DFT results

compound	system	theory	remark	energy relative to 0.667 anatase TiO2 + 0.333 rutile SnO2 [meV per formula unit]
a (100) superlattice of anatase TiO2 and SnO2	2 and 1 cation planes in turn, stress-free	DFT (LDA)	not checked against measurements	179.7